Calculated properties

When a 6-layer stack of H-MoTe2 in AbA BcB AbA BcB AbA BcB stacking (sites lettered from the bottom, anions in capitals) is calculated with HSE06 on r²SCAN+rVV10 geometries (remark: not checked against measurements), the layer-resolved CBM weight (layer 5, numbered bottom to top) is 20 % and the layer-resolved CBM weight (layer 6, numbered bottom to top) is 5 %.
When a 6-layer stack of BN in Ab Bc Ca Ab Bc Ca stacking (sites lettered from the bottom, anions in capitals) is calculated with HSE06 on r²SCAN+rVV10 geometries (remark: not checked against measurements), the layer-resolved CBM weight (layer 5, numbered bottom to top) is 37 % and the layer-resolved CBM weight (layer 6, numbered bottom to top) is 26 %.